DFT results

Q: What does r²SCAN give for Sr2ScInS5 in Cmc21, No. 36?
A: The mean Bader charge (Sr) is 1.56 e, the mean Bader charge (Sc) is 1.88 e, the mean Bader charge (In) is 1.32 e and the mean Bader charge (S) is -1.26 e.

Task: estimate the r2SCAN+rVV10 result for Sr2CaP4 in Fdd2, No. 43.
Answer: mean Bader charge (Sr) 1.42 e, mean Bader charge (Ca) 1.44 e and mean Bader charge (P) -1.07 e

Q: What does r2SCAN+U+rVV10 give for ZnMnBr4 in R-3m, No. 166?
A: The mean Bader charge (Zn) is 1.09 e, the mean Bader charge (Mn) is 1.35 e and the mean Bader charge (Br) is -0.61 e.

Task: estimate the r²SCAN result for La2Ni2Zn in Cmmm.
Answer: mean Bader charge (La) 1.24 e, mean Bader charge (Ni) -0.85 e and mean Bader charge (Zn) -0.78 e

Task: estimate the r2SCAN+rVV10 result for C15H16F3NO4 in P-1, No. 2.
Answer: mean Bader charge (C) 0.46 e, mean Bader charge (H) 0.08 e, mean Bader charge (O) -1.19 e, mean Bader charge (N) -1.36 e and mean Bader charge (F) -0.68 e

Q: What does r2SCAN+U give for Cr2(PO4)Br in P21/c, No. 14?
A: The mean Bader charge (Cr) is 1.48 e, the mean Bader charge (P) is 3.89 e, the mean Bader charge (O) is -1.54 e and the mean Bader charge (Br) is -0.70 e.

Q: What does r²SCAN give for LaNi4Si4 in I4/m, No. 87?
A: The mean Bader charge (La) is 1.52 e, the mean Bader charge (Ni) is -0.75 e and the mean Bader charge (Si) is 0.37 e.

Task: estimate the r2SCAN+rVV10 result for Ba2Sr2Sb3 in C2/m, No. 12.
Answer: mean Bader charge (Ba) 1.28 e, mean Bader charge (Sr) 1.36 e and mean Bader charge (Sb) -1.76 e

Q: What does r2SCAN+U+rVV10 give for CsRbCoI4 in P21/m?
A: The mean Bader charge (Cs) is 0.84 e, the mean Bader charge (Rb) is 0.84 e, the mean Bader charge (Co) is 0.86 e and the mean Bader charge (I) is -0.63 e.

Q: What does r2SCAN+rVV10 give for C7H8AgN3O4 in P-1, No. 2?
A: The mean Bader charge (Ag) is 0.61 e, the mean Bader charge (C) is 0.37 e, the mean Bader charge (O) is -0.90 e, the mean Bader charge (N) is -0.74 e and the mean Bader charge (H) is 0.32 e.

Task: estimate the r²SCAN result for PdPtZn2 in P4/mmm.
Answer: mean Bader charge (Pd) -0.46 e, mean Bader charge (Pt) -0.69 e and mean Bader charge (Zn) 0.57 e

Task: estimate the r²SCAN result for Y2ZnGa2 in P4/mbm.
Answer: mean Bader charge (Y) 1.52 e, mean Bader charge (Zn) -0.65 e and mean Bader charge (Ga) -1.20 e

Q: What does r²SCAN give for ScAgGa4 in Immm?
A: The mean Bader charge (Sc) is 1.45 e, the mean Bader charge (Ag) is -0.27 e and the mean Bader charge (Ga) is -0.29 e.

Task: estimate the r²SCAN result for NdCdTl in P63/mmc, No. 194.
Answer: mean Bader charge (Nd) 1.37 e, mean Bader charge (Cd) -0.35 e and mean Bader charge (Tl) -1.02 e

Q: What does r²SCAN give for Y3Ni4Ga4 in Immm, No. 71?
A: The mean Bader charge (Y) is 1.71 e, the mean Bader charge (Ni) is -0.93 e and the mean Bader charge (Ga) is -0.35 e.

Q: What does r²SCAN give for La3Cu4Ge2 in C2/m?
A: The mean Bader charge (La) is 1.53 e, the mean Bader charge (Cu) is -0.56 e and the mean Bader charge (Ge) is -1.17 e.

Task: estimate the r²SCAN result for Mg6Pt2Ag in P-3m1, No. 164.
Answer: mean Bader charge (Mg) 1.50 e, mean Bader charge (Pt) -3.83 e and mean Bader charge (Ag) -1.35 e

Q: What does r²SCAN give for HfTiAl in P63/mmc, No. 194?
A: The mean Bader charge (Hf) is 0.54 e, the mean Bader charge (Ti) is 0.70 e and the mean Bader charge (Al) is -1.23 e.

Task: estimate the r²SCAN result for YAuAl3 in Pnma.
Answer: mean Bader charge (Y) 1.52 e, mean Bader charge (Au) -3.66 e and mean Bader charge (Al) 0.71 e

Q: What does r²SCAN give for Mg3Cu2 in P-3m1?
A: The mean Bader charge (Mg) is 1.45 e and the mean Bader charge (Cu) is -2.17 e.

Q: What does r2SCAN+U+rVV10 give for RbNiI3 in P63/mmc, No. 194?
A: The mean Bader charge (Rb) is 0.86 e, the mean Bader charge (Ni) is 0.81 e and the mean Bader charge (I) is -0.56 e.

Task: estimate the r2SCAN+U result for K2Cu2OsO6 in R-3m, No. 166.
Answer: mean Bader charge (K) 0.86 e, mean Bader charge (Cu) 0.85 e, mean Bader charge (Os) 2.85 e and mean Bader charge (O) -1.05 e

Q: What does r²SCAN give for La6RuGe2 in P-62m?
A: The mean Bader charge (La) is 0.98 e, the mean Bader charge (Ru) is -2.06 e and the mean Bader charge (Ge) is -1.90 e.

Task: estimate the r²SCAN result for CsNa3Pa4O12 in Im-3, No. 204.
Answer: mean Bader charge (Cs) 0.80 e, mean Bader charge (Na) 0.89 e, mean Bader charge (Pa) 2.96 e and mean Bader charge (O) -1.28 e